DFT results

At the DFT-r2SCAN level, CsAl(SeO4)2 in P-3 shows a mass density of 3.86 g/cm^3, a ΔE vs. competing phases of -48 meV atom⁻¹ and an atomisation energy per atom of 4.18 eV atom⁻¹. At the DFT-r2SCAN level, SrPdCuAl5 in P4mm shows a mass density of 4.28 g/cm^3, a ΔE vs. competing phases of 68 meV atom⁻¹, an atomisation energy per atom of 3.89 eV atom⁻¹ and an electronic density of states at the Fermi level N(EF) of 0.38 per eV per atom.